Computed values

HSE06, with r2SCAN's spin-orbit correction predicts that rhombohedral ScAuS2 [No. 166] has a calculated band gap in the photodiode of 2.06 eV.
HSE06, with r2SCAN's spin-orbit correction gives chalcopyrite LiInTe2 [I-42d] a calculated band gap in the photodiode of 2.06 eV.
HSE06, with r2SCAN's spin-orbit correction gives Cu2ZnSiSe2S2 [C2] a calculated band gap in the photodiode of 2.05 eV.
HSE06, with r2SCAN's spin-orbit correction gives InSbS3 [Pnma] a calculated band gap in the photodiode of 2.10 eV.
HSE06, with r2SCAN's spin-orbit correction gives anti-PbCl2-type Cs2Se (wavelength: 230, thickness: 2000, diameter: 80, bias: 5, gap: HSE06, bands: semilocal) a calculated band gap in the photodiode of 3.00 eV.
HSE06, without spin-orbit coupling gives Al3BC3 [P63/mmc] a calculated band gap in the photodiode of 2.62 eV.
HSE06, with r2SCAN's spin-orbit correction and a shift set by hand predicts that orthorhombic InYSe3 [No. 62] (wavelength: 670, thickness: 2000, diameter: 20, bias: 3, gap: HSE06, bands: semilocal, shift: 0.5) (remark: with an input set by hand) has a calculated band gap in the photodiode of 1.68 eV.
HSE06, with r2SCAN's spin-orbit correction predicts that monoclinic SiTeS [No. 14] has a calculated band gap in the photodiode of 2.65 eV.